{"formula": "N1 Ti1", "sg": "Fm3̄m", "case": "B bound to the N vacancy, B next to 6 Ti", "xc": "PBEsol on rescaled r2SCAN geometries", "remark": "not checked against measurements", "binding energy of interstitial boron to the vacancy excluding ZPE (positive for attraction) [eV]": 4.75, "zero-point-corrected vacancy binding energy E_bind of interstitial B (ZPE from r2SCAN, positive when binding is favorable) [eV]": 4.74}
{"formula": "Al3 Ti1", "sg": "I4/mmm", "case": "B bound to the Ti vacancy, B next to 5 Al and 3 Ti, host Al displaced off the lattice sites", "xc": "PBEsol on rescaled r2SCAN geometries", "remark": "not checked against measurements; a site further from the vacancy may bind it more", "binding energy of interstitial boron to the vacancy excluding ZPE (positive for attraction) [eV]": 0.22, "zero-point-corrected vacancy binding energy E_bind of interstitial B (ZPE from r2SCAN, positive when binding is favorable) [eV]": 0.28}